{"compound": "amorphous In-Ga-Zn-O (In:Ga:Zn = 5:1:3)", "system": "O atom (bonded to 2 In and 2 Zn; 2.34 Å from the defect) at interstitial H (charge -1; as H on metal; nearest metals In at 1.8 Å, Zn at 1.9 Å, In at 2.3 Å, Ga at 2.5 Å and Zn at 3.4 Å)", "method": "HSE06 on r2SCAN geometries", "remark": "such values missed their lab check; a learned potential made the glass; usually not the lowest form at this charge", "quadrupole coupling C_Q of ¹⁷O [MHz]": 2.70}
{"compound": "amorphous InGaZnO4 (cooled at 3 K/ps)", "system": "O atom (bonded to 3 In and 1 Ga; 3.47 Å from the defect) at interstitial H (charge -1; as H on metal; nearest metals In at 1.8 Å, Ga at 1.9 Å, Ga at 2.5 Å, Ga at 2.8 Å and In at 3.8 Å)", "method": "HSE06 on r2SCAN geometries", "remark": "such values missed their lab check; a learned potential made the glass; usually not the lowest form at this charge; includes a lasting rearrangement of the glass", "quadrupole coupling C_Q of ¹⁷O [MHz]": -2.60}
{"compound": "amorphous In-Ga-Zn oxide (In:Ga:Zn = 2:3:1)", "system": "O atom (bonded to 1 In and 2 Ga at 1.87 to 2.17 Å), defect-free, quenched sample 1", "method": "LAK on r2SCAN geometries", "remark": "such values missed their lab check; a learned potential made the glass", "quadrupole coupling C_Q of ¹⁷O [MHz]": 3.92}
{"compound": "amorphous In-Ga-Zn oxide (In:Ga:Zn = 3:1:2)", "system": "O atom (bonded to 2 In and 2 Zn at 1.94 to 2.27 Å), defect-free, quenched sample 5", "method": "HSE06 on r2SCAN geometries", "remark": "such values missed their lab check; a learned potential made the glass", "quadrupole coupling C_Q of ¹⁷O [MHz]": 0.85}
{"compound": "amorphous In-Ga-Zn oxide (In:Ga:Zn = 4:1:1)", "system": "O atom (bonded to 4 In; to 3 In without the defect; 2.97 Å from the defect) at interstitial H (charge -1; as H on metal; nearest metals Zn at 1.8 Å, In at 1.8 Å, In at 2.8 Å, Ga at 2.9 Å and In at 3.0 Å)", "method": "r2SCAN", "remark": "such values missed their lab check; a learned potential made the glass; usually not the lowest form at this charge", "quadrupole coupling C_Q of ¹⁷O [MHz]": 5.09, "field-gradient asymmetry η": 0.35}
{"compound": "amorphous In-Ga-Zn-O (In:Ga:Zn = 10:1:1)", "system": "O atom (bonded to 4 In; 3.00 Å from the defect) at an O vacancy holding one H (charge +1; as H on metal; the missing O was bonded to 3 In; nearest metals In at 1.9 Å, In at 2.2 Å, In at 2.8 Å, In at 3.3 Å and In at 3.6 Å)", "method": "LAK on r2SCAN geometries", "remark": "such values missed their lab check; a learned potential made the glass", "quadrupole coupling C_Q of ¹⁷O [MHz]": 1.84}
{"compound": "amorphous In-Ga-Zn oxide (In:Ga:Zn = 1:1:2)", "system": "O atom (bonded to 1 In, 1 Ga and 1 Zn; 2.93 Å from the defect) at interstitial H (charge -1; as H on metal; nearest metals Zn at 1.8 Å, In at 1.9 Å, Zn at 2.9 Å, Ga at 3.0 Å and Zn at 3.2 Å)", "method": "HSE06 on r2SCAN geometries", "remark": "such values missed their lab check; a learned potential made the glass; usually not the lowest form at this charge", "quadrupole coupling C_Q of ¹⁷O [MHz]": 5.39}
{"compound": "amorphous In-Ga-Zn-O (In:Ga:Zn = 1:3:6)", "system": "O atom (bonded to 2 Ga and 2 Zn; 3.27 Å from the defect) at an O vacancy holding one H (charge +1; as H on metal; the missing O was bonded to 1 Ga and 2 Zn; nearest metals Ga at 1.8 Å, Zn at 1.9 Å, Zn at 2.3 Å, Zn at 2.6 Å and Ga at 3.3 Å)", "method": "r2SCAN", "remark": "such values missed their lab check; a learned potential made the glass", "quadrupole coupling C_Q of ¹⁷O [MHz]": 3.04, "field-gradient asymmetry η": 0.87}
{"compound": "amorphous ternary oxide containing indium and zinc in a mole ratio of 2 to 1", "system": "O atom (bonded to 1 In and 2 Zn; 3.97 Å from the defect) at an O vacancy holding one H (charge +1; as H on metal; the missing O was bonded to 3 In and 1 Zn; nearest metals Zn at 2.2 Å, In at 2.2 Å, In at 2.3 Å, In at 2.3 Å and Zn at 3.4 Å)", "method": "r2SCAN", "remark": "such values missed their lab check; a learned potential made the glass", "quadrupole coupling C_Q of ¹⁷O [MHz]": 3.99, "field-gradient asymmetry η": 0.54}
{"compound": "amorphous In2O3", "system": "O atom (bonded to 4 In at 2.12 to 2.52 Å), defect-free, quenched sample 4", "method": "HSE06 on r2SCAN geometries", "remark": "such values missed their lab check; a learned potential made the glass", "quadrupole coupling C_Q of ¹⁷O [MHz]": -3.79}
{"compound": "amorphous In-Ga-Zn-O (In:Ga:Zn = 1:3:2)", "system": "O atom (bonded to 2 Ga and 1 Zn at 1.85 to 2.05 Å), undefected host, quenched structure no. 3", "method": "r2SCAN with semicore states", "remark": "such values missed their lab check; a learned potential made the glass", "quadrupole coupling C_Q of ¹⁷O [MHz]": 3.81}
{"compound": "amorphous Ga₂O₃", "system": "O atom (bonded to 3 Ga; 2.42 Å from the defect) (the higher in coupling of 2 such) at an O vacancy holding one H (charge -1; as H on metal; the missing O was bonded to 3 Ga; nearest metals Ga at 1.3 Å, Ga at 1.8 Å, Ga at 2.5 Å, Ga at 3.0 Å and Ga at 3.1 Å)", "method": "r2SCAN", "remark": "such values missed their lab check; a learned potential made the glass; metals trap two of the electrons, and in HSE06 such forms are almost never as stable as charge +1", "quadrupole coupling C_Q of ¹⁷O [MHz]": 5.75, "field-gradient asymmetry η": 0.33}
{"compound": "amorphous ternary oxide containing gallium and zinc in a mole ratio of 5 to 1", "system": "O atom (bonded to 4 Ga; 3.04 Å from the defect) at an O vacancy holding one H (charge +1; as H on metal; the missing O was bonded to 3 Ga; nearest metals Ga at 2.0 Å, Ga at 2.4 Å, Ga at 2.5 Å, Ga at 3.1 Å and Zn at 3.5 Å)", "method": "LAK on r2SCAN geometries", "remark": "such values missed their lab check; a learned potential made the glass", "quadrupole coupling C_Q of ¹⁷O [MHz]": 2.18}
{"compound": "amorphous Ga-Zn oxide (Ga:Zn = 1:2)", "system": "O atom (bonded to 4 Zn; 3.08 Å from the defect) at an O vacancy holding two H (charge +2; as one H on metal and a hydroxyl; the missing O was bonded to 1 Ga and 3 Zn; nearest metals Ga at 1.9 Å, Zn at 1.9 Å, Zn at 2.1 Å, Zn at 2.8 Å and Zn at 3.3 Å)", "method": "HSE06 on r2SCAN geometries", "remark": "such values missed their lab check; a learned potential made the glass", "quadrupole coupling C_Q of ¹⁷O [MHz]": 2.14}
{"compound": "amorphous In-Ga-Zn-O (In:Ga:Zn = 1:1:4)", "system": "O atom (bonded to 1 In and 2 Zn; 2.98 Å from the defect) at interstitial H (charge -1; as a hydroxyl; nearest metals Zn at 2.5 Å, Zn at 2.5 Å, Zn at 2.5 Å, Zn at 2.6 Å and Zn at 3.1 Å)", "method": "LAK on r2SCAN geometries", "remark": "such values missed their lab check; a learned potential made the glass; metals trap two of the electrons, and in HSE06 such forms are almost never as stable as charge +1; the sign means little, as η is near 1", "quadrupole coupling C_Q of ¹⁷O [MHz]": 2.93}
{"compound": "amorphous ternary oxide containing indium and gallium in a mole ratio of 1 to 1", "system": "O atom (bonded to 2 In and 1 Ga; 3.31 Å from the defect) at an O vacancy (charge +2; the missing O was bonded to 1 In and 2 Ga; nearest metals Ga at 1.7 Å, Ga at 1.8 Å, In at 2.1 Å, Ga at 3.0 Å and Ga at 3.2 Å)", "method": "r2SCAN", "remark": "such values missed their lab check; a learned potential made the glass", "quadrupole coupling C_Q of ¹⁷O [MHz]": 5.46, "field-gradient asymmetry η": 0.32}